Calculated properties

According to HSE, a (31-1)-oriented surface of Ca2ZrTiN4 (calcium zirconium titanium nitride) (P2/m, no. 10) (Ca2ZrTiN4-terminated, with Ca2ZrTiN4 beneath, from the bulk band edges) has a valence band maximum below the vacuum level of 3.20 eV. According to r²SCAN with HSE06 band edges, Li(i) in Ge(SO3)2 (P2_1/c, no. 14) (at the allowed chemical potentials that minimize its formation energy) has a defect formation energy at mid-gap of 1.26 eV. At the r²SCAN level, a (021)-oriented surface of La2Ir3Ge5 (lanthanum iridium germanide) (Ibam, no. 72) (La2Ir3Ge5-terminated, with La2Ir3Ge5 beneath) shows a WF of 3.98 eV. According to r²SCAN+rVV10, a (011)-oriented surface of potassium oxopentachloromolybdate(V) (K2MoOCl5) (Pnma, no. 62) (KCl-terminated, with Cl and OCl beneath) has a specific surface energy of 0.17 J m-2.